First-principles data

Ag3 Fr1 S2 (P-3m1) | r²SCAN | ε_s 6.4
Al3 As8 Ca6 Ga1 (P1) | r²SCAN | ε_s 18.4
lead tetroxide (Pb3O4) (Pbam), +1.5% uniaxial strain along [010] | GGA-PBEsol | ε_s 27.5 [experiment: unstrained Pb3O4 (P42/mbc): static permittivity 17.8]
Ag2 Cd1 Se2 Si1 Te2 (C2) | r²SCAN (remark: doubtful) | ε_s 11.2
Lu1 O6 Sb1 Sr2 (C2/m), on the lattice of Sr2LuBiO6 | GGA-PBEsol | ε_s 27.9 [experiment: unstrained Lu1 O6 Sb1 Sr2 (cubic): static permittivity 11.3 (at 1 MHz)]
Ga2 Se6 Zn3 (R3), +2% uniaxial strain along [0001] | GGA-PBEsol (remark: doubtful) | ε_s 10.8
H6 Pd1 Sr1 (R-3m), -2.25% uniaxial strain along [0001], other dimensions held | GGA-PBEsol | ε_s 13.9
Ag2 Cd1 Cl6 Ge1 (R3) | GGA-PBEsol | ε_s 18.9
Cl6 Sr1 Th1 (R-3), +2.25% shear strain between [11-20] and [0001] | r2SCAN+D4 | ε_s 7.3
RbNa2F3 (Immm) | GGA-PBEsol | ε_s 7.1
Al5 N6 Sc1 (P3m1) | GGA-PBEsol | ε_s 9.7
Al2 N3 P3 Si2 Sr2 (P1) | r²SCAN | ε_s 13.7
C1 Cl1 La1 N2 (P21/m) | GGA-PBEsol | ε_s 14.0
In1 N5 Sc3 Y1 (Imm2) | GGA-PBEsol (remark: doubtful) | ε_s 55.5
I6 K1 La1 Na2 (R3), +0.5% biaxial strain in the (0001) plane | GGA-PBEsol | ε_s 7.0
Ga2CS (I-42d), -3.6% biaxial strain in the (100) plane | r²SCAN | ε_s 11.9
F5 K2 Sc1 (P4/mmm) | r²SCAN | ε_s 12.5
ZnAlAsO (Pca21) | r²SCAN (remark: doubtful) | ε_s 13.3
Ba6ZrO8 (Fm-3m) | r2SCAN+D3(BJ) | ε_s 22.7
Cd1 Mg1 S5 Zn3 (R3m), +2% uniaxial strain along [1-100], other dimensions held | GGA-PBEsol | ε_s 9.0
SrZrSi2O7 (C2), +2% biaxial strain in the (001) plane, other dimensions held | r²SCAN | ε_s 13.5
cesium astatide (CsAt) (Pm-3m) | r²SCAN | ε_s 7.3
C3 F1 La2 Na1 O9 (P-6m2) | r²SCAN | ε_s 9.9
Cd1 Mg2 S4 Zn1 (P3m1) | GGA-PBEsol | ε_s 8.1
Br6 Cs1 In2 Y1 (R3) | GGA-PBEsol | ε_s 11.1
In1 Li2 S3 Se1 Y1 (Pm) | r²SCAN | ε_s 23.4
indium sulphide (In2S3) (Fddd) | r²SCAN | ε_s 24.5 [experiment: In2S3 (I41/amd): static permittivity 13.5]
Ba2RuH6 (Fm-3m) | r²SCAN | ε_s 10.7
Be2 Se3 Te1 Zn2 (Pm), +1% biaxial strain in the (100) plane | GGA-PBEsol | ε_s 9.5
Al1 As1 P1 Sc1 (R3m), +1% biaxial strain in the (11-20) plane, other dimensions held | r²SCAN | ε_s 11.5
Ba3 Hf1 O9 Sn1 Ti1 (P3m1) | r²SCAN | ε_s 38.3
Li2 N9 Na1 (C2/m) | GGA-PBEsol | ε_s 8.9